Q: What does DFT-HSE06 give for Sc on Al's site next to interstitial N in wurtzite AlN in P63mc (charge 0, spin 1/2, about Cs symmetry, nucleus: Al with 4 N at 1.81 to 1.87 Å, 1.81 Å from the atom with the most spin, mean of 2 alike)?
A: The aluminum-27 nuclear quadrupole coupling eQV_zz/h is 5.11 MHz, the η_Q is 0.78, the spin density integrated over the atom's Voronoi cell is 0.024 electrons, the net s-electron spin within the atom's projector augmented-wave sphere is 0.004 electrons, the site-projected net spin of p character (PAW sphere) is 0.011 electrons and the d contribution to the site's PAW-sphere spin magnetisation is 0.007 electrons.

Q: What does DD-PBE0 on HSE06 geometries give for a pair made of aluminum-site zirconium and oxygen-site nitrogen (ZrAl–NO) in α-aluminum(III) oxide (charge -1, spin 1/2, about C1 symmetry, nucleus: Al with 6 O at 1.80 to 2.02 Å, 3.21 Å from the atom with the most spin)?
A: The aluminum-27 nuclear quadrupole coupling eQV_zz/h is -4.81 MHz and the spin density integrated over the atom's Voronoi cell is 0.007 electrons.